## hydroxylated wz-ZnO(0001) (5.6 μ-OH nm⁻²), surface Zn atom (bonded to 4 O, and to O of the adsorbate; 1.1 Å below the adsorbate-free surface's top heavy atom) beside adsorbed atomic O, coverage 0.92 per nm²
PBEsol ΔSCF on r²SCAN+rVV10 geometries results
remark: the slab has an unscreened polarization field; the slab's own field lowers the top's lines by roughly 0.2 eV against the substrate's; its calibration, in a metal, may not carry over; a bond of the surface opens
Zn 2p3/2 BE (vs. E_vac of the adsorbate-free surface, one-point calibration to experiment): 1024.27 eV

## bare zinc-blende ZnS(110), surface Zn atom (bonded to 3 S, and to Cl of the adsorbate; level with the adsorbate-free surface's top heavy atom) beside reacted SiCl4 (split into Cl3Si (on S and Zn) and Cl (on Zn)), coverage 0.82 per nm²
HSE06 ΔSCF on r²SCAN+rVV10 geometries results
remark: its lab check passed, but had no case like this; its calibration, in a metal, may not carry over; other products may be lower
Zn 2p3/2 BE (vs. E_vac of the adsorbate-free surface, one-point calibration to experiment): 1027.36 eV

## bare TiN (100) substrate, Zn atom (bonded to Ti of the surface) of the adsorbed product of the step ZnEt* → Zn* + Et* (earlier: ZnEt2 dissociates at its bond to Et), coverage 0.86 per nm²
r²SCAN ΔSCF on r²SCAN+rVV10 geometries results
remark: its lab check passed, but had no case like this; its calibration, in a metal, may not carry over; the product may have lower forms
Zn 2p3/2 core-level binding energy relative to EF (calibrated against one experimental peak): 1022.40 eV

## hydroxylated monoclinic ZrO₂(-111) surface (4.5 bridging OH/nm²), Zn atom (bonded to 2 C, and to 2 O of the surface) of intact adsorbed ZnEt2, coverage 0.75 per nm²
r²SCAN ΔSCF on r²SCAN+rVV10 geometries results
remark: its lab check passed, but had no case like this; its calibration, in a metal, may not carry over; a bond of the surface opens
Zn 2p3/2 BE (vs. E_vac of the adsorbate-free surface, one-point calibration to experiment): 1025.61 eV

## amorphous HfO2 with 6.7 OH per nm², Zn atom (in C2H5Zn; bonded to C, and to 2 O of the surface) of the adsorbed product of the step O-H* + ZnEt2 → O-ZnEt* + C2H6, coverage 0.84 per nm²
PBEsol ΔSCF on r²SCAN+rVV10 geometries results
remark: its lab check passed, but had no case like this; one small patch, and a learned potential made the glass; its calibration, in a metal, may not carry over; the product may have lower forms
Zn 2p3/2 BE (vs. E_vac of the adsorbate-free surface, one-point calibration to experiment): 1026.35 eV

## amorphous SiO2 with 4.1 OH per nm², Zn atom (bonded to 2 O of the surface) of the adsorbed product of the step O-H* + O-Zn(OH)* → (O)2Zn* + H2O (earlier: ZnMe2 binds at O-H and loses Me as CH4, then H2O replaces the grafted group's Me with OH, releasing CH4), coverage 0.69 per nm²
r²SCAN ΔSCF on r²SCAN+rVV10 geometries results
remark: its lab check passed, but had no case like this; one small patch, and a learned potential made the glass; the surface is metastable, as it has a lower form; its calibration, in a metal, may not carry over; the product may have lower forms
Zn 2p3/2 BE (vs. E_vac of the adsorbate-free surface, one-point calibration to experiment): 1029.04 eV